Computed values

HSE06 ΔSCF on r2SCAN+rVV10 geometries gives a surface Ge atom (bonded to H, Si and Ge, and to Ru of the adsorbate; 1.4 Å below the adsorbate-free surface's top heavy atom) beside reacted RuO4 (split into O2Ru (on Ge and Si), O (on Si) and O (on Ge and Si)) on Si0.5Ge0.5(100), with OH on each dimer's Si and H on its Ge, on alternate sides of the row (coverage 0.82 per nm²) (remark: its lab check passed, but had no case like this; one random arrangement of the alloy; a 3p hole stands in for the 3d one; other products may be lower) a Ge 3d5/2 binding energy (referenced to the vacuum level of the adsorbate-free surface, calibrated to one measured line) of 33.57 eV and a Ge 3d5/2 core-level shift with respect to the substrate line of 0.15 eV.